First-principles data

Calculations on an Ir atom inserted into amorphous TiO2 (mean over cells' lowest sites) with HSE06 on r²SCAN geometries (remark: not checked against measurements; a learned potential made the glass) yield a (3+/+) thermodynamic transition level above the valence band edge of 2.89 eV.
Calculations on the Sc_Al-Y_Al associate in 2H-AlN (in its lowest form at each charge) with DD-r²SCAN (remark: the pair may not be bound; not checked against measurements) yield a (+/0) thermodynamic transition level above the valence band edge of 0.61 eV, a shift per unit pressure of the (+1/0) defect level measured from the valence band edge, ET − EV of 1 meV/GPa and a pressure coefficient of the energy separation from the (+1/0) level up to the CBM of 43 meV/GPa.
Calculations on the Mn_Ga-Li_i associate in alpha-GaN (in its lowest form at each charge) with DD-r²SCAN (remark: the pair may not be bound; not checked against measurements) yield a (2+/+) thermodynamic transition level above the valence band edge of 0.69 eV, a shift per unit pressure of the (+2/+1) defect level measured from the valence band edge, ET − EV of 5 meV/GPa and a pressure coefficient of the energy separation from the (+2/+1) level up to the CBM of 33 meV/GPa.
Calculations on Al on Ti's site in rutile TiO2 [P42/mnm] (net spin 1 μB at charge 0 and 0 μB at charge -1) with HISS (remark: depends on the cell's size; the host itself traps this carrier about as well; this method missed its lab check) yield a (0/-) thermodynamic transition level above the valence band edge of 0.88 eV and a (0/-) thermodynamic transition level below the conduction band edge of 3.27 eV.